Q: What does r2SCAN+SOC give for Nb6IrPd in I4/mmm?
A: The computed Eg is 0.0 eV.